First-principles data

DFT-PBE run on gold lead phosphide Au₂PbP₂ (Cmcm), Sn replacing P (SnP), 1 in 12 finished: unit cell dimension a = 3.371 Å, cell parameter along the b axis = 11.65 Å, unit-cell parameter c = 11.45 Å, avg. dopant–NN distance (4 neighbors) = 2.568 Å, volume change per atom = 3.823 %
DFT-PBE run on indium sulfide In₂S₃ (R-3c), (0001) facet, 8.9 Å film finished: valence band maximum below the vacuum level = 6.85 eV
PW91 run on HfO2 (P42/nmc), (100) surface, 5.4 Å film (remark: doubtful: it includes the strain energy of another functional's geometry) finished: surface energy γ = 1.80 J/m²
MACE-MPA-0 (machine-learned potential) run on ordered Mg₀.₂₅Hg₀.₇₅S (P3m1) finished: bulk modulus K = 49 GPa
HSE06+D3(BJ) run on 3R-CuInO₂ (11-20) surface, 8.4 Å film finished: electron affinity = 3.86 eV
rSCAN run on copper gallium telluride CuGaTe₂ (R-3m), (11-20) facet, 8.1 Å film (remark: doubtful: it includes the strain energy of another functional's geometry) finished: surface energy γ = 0.35 J/m²
DFT-r2SCAN run on calcium magnesium hydride CaMg₃H₈ (Immm) finished: bulk modulus K = 48 GPa
PET-OMAD-S (machine-learned potential) run on CaMgC₂N₄ (C2/m) finished: bulk modulus K = 85 GPa
DFT-PBE run on intermetallic NiFe (001) surface (Cccm), 8.7 Å film finished: net magnetization = 1.74 μB/atom
HSE06@PBE run on chalcopyrite AgInS₂ (110) surface (I-42d), 4.1 Å film finished: calculated band gap Eg = 3.03 eV; vs measured: bulk AgInS2 (chalcopyrite, I-42d): band gap = 1.9 eV (298 K, low-temperature form)
RPBE run on millerite (NiS) (R3m), Cu substituting for Ni, 16.7% Cu finished: D(E) averaged from about 0.4 eV below to about 0.4 eV above EF = 0.585 states/eV per atom
DFT (LDA) run on intermetallic PdSn₄ (110) surface (Ccce), 8.6 Å film (remark: doubtful) finished: D(E) averaged from about 0.2 eV below to about 0.2 eV above EF = 0.438 states/eV per atom
PBE+D3(BJ) run on FeOCl-type TiNI, Se replacing I (SeI), 1 in 8 finished: substitution energy = 1.33 eV
DFT-PBE run on Ag₃IBr₂ (P-3m1), neutral I monovacancy (VI), 24-atom cell finished: average displacement of first-nearest-neighbor atoms away from the defect site = 0.132 Å, maximum host-atom displacement = 0.449 Å
DFT-PBE run on intermetallic NiCuAl₃ (P3m1), Co replacing Ni (CoNi), 16.7% Co (remark: doubtful: the k-mesh, or the interpolation on it, may be too coarse) finished: D(E) averaged from about 0.4 eV below to about 0.4 eV above EF = 0.214 states/eV per atom
DFT-PBEsol run on TaN, (11-20) film, about 9 Å thick, with V for the outermost Ta finished: average nearest-neighbor distance = 2.098 Å, distance between the outermost atomic planes = 6.906 Å, distance from a substituted site to the nearest host atom in the film = 1.958 Å
DFT-PBE run on CdSnTe3 (R3m), neutral Cd-on-Te antisite (next to 3 Cd and 3 Sn), 35-atom cell, from the pure elements (remark: doubtful) finished: defect formation energy = 0.35 eV
DFT-PBE run on spinel MnCr2S4 (Fd-3m), neutral Mn-on-Cr antisite, 28-atom cell (remark: not the ground state) finished: average displacement of first-nearest-neighbor atoms away from the defect site = 0.028 Å, maximum host-atom displacement = 0.029 Å
DFT-PBEsol run on intermetallic AgCu₂Sn₂ (100) surface (C2/m), 3.9 Å film finished: surface energy γ = 0.80 J/m²
SevenNet-0 (machine-learned potential) run on tantalum niobium carbide Ta₂NbC₃ (P-3m1) finished: heat of formation = -0.61 eV/atom
DFT (LDA) run on magnesium oxide MgO, (001) facet, 8.3 Å film finished: average nearest-neighbor distance = 2.074 Å, slab thickness between the outermost nuclei = 6.291 Å, minimum atomic pair distance r_min = 2.067 Å
r²SCAN+D3(BJ) run on InGa3As2Sb2 (P3m1), (11-20) surface, 10.7 Å film finished: valence band maximum below the vacuum level = 4.90 eV
DFT-PBE run on NbAsP (C2/m), Se replacing P (SeP), 1 in 12 finished: D(E) averaged from about 0.4 eV below to about 0.4 eV above EF = 0.174 states/eV per atom
PBE+D3(BJ) run on niobium molybdenum sulfide NbMoS₄ (Cm) finished: unit cell dimension a = 11.81 Å, cell parameter along the b axis = 3.232 Å, unit-cell parameter c = 5.606 Å, theoretical density = 4.985 g/cm3, average nearest-neighbor distance = 2.416 Å, lattice angle β of the conventional cell = 99.18 degrees